First-principles data

With PBE, we obtain for Ga4C (R-3m) (-1% biaxial strain in the (0001) plane) a density of states within about 0.4 eV of the Fermi level of 0.279 states/eV per atom, an energy relative to the unstrained cell of 1.341 meV/atom and a mean in-plane stress, positive in tension of -0.978 GPa.

With r²SCAN+D3(BJ), we obtain for TaSn3Se8 (P2/m) (+1% biaxial strain in the (010) plane) a density of states within about 0.4 eV of the Fermi level of 0.174 states/eV per atom, an energy relative to the unstrained cell of 1.161 meV/atom and a mean in-plane stress, positive in tension of 0.759 GPa.

With r²SCAN+D3(BJ), we obtain for WTaS2Se2 (Pm) a density of states within about 0.4 eV of the Fermi level of 0.376 states/eV per atom.

With PBE, we obtain for TaNbC (tantalum niobium carbide) (P3m1) (ε_[1-100] = +2.4%, uniaxial) a density of states within about 0.4 eV of the Fermi level of 0.384 states/eV per atom, an energy relative to the unstrained cell of 8.118 meV/atom and a uniaxial stress, positive in tension of 7.650 GPa.